First-principles data

crystal; system; functional; greatest force pulling the GeCl back [eV/Å]; rise of the GeCl at the greatest force [Å]; angle of its flight from the normal (as the GeCl comes clear) [degrees]; kinetic energy of its lateral motion (as the GeCl comes clear) [eV]; kinetic energy of its rotation and vibration (as the GeCl comes clear) [eV]; kinetic energy of the slab (as the GeCl comes clear) [eV]
(2×1)-reconstructed Si0.5Ge0.5(100) surface with every dimer atom capped by a single Cl; recoil ejection of GeCl from the surface, kick along the outward normal to the group GeCl as a whole, which has 1 Ge-Ge and 2 Ge-Si bonds to the surface and whose Ge lies 2.07 Å below the highest atom, 1.22 nm² cell at 0 K, one trajectory after a recoil of 7.664 eV; r2SCAN molecular dynamics; 3.97; 1.13; 16; 0.07; 0.25; 0.75